Computed values

## CsCl-type NpAs (space group Pm-3m, #221), (110) surface plane, 12.1 Å thick film
r2SCAN results
density of states N(E) averaged over approximately EF ± 0.2 eV: 0.932 states/eV per atom
spin polarisation of the electronic states near the Fermi level: 81.64 %
largest atomic spin magnetic moment: 3.992 μ_B

## AgCuNiSn (space group Ama2, #40), (010) surface plane, 4.5 Å thick film
WC results
calculated energy gap: 0.0 eV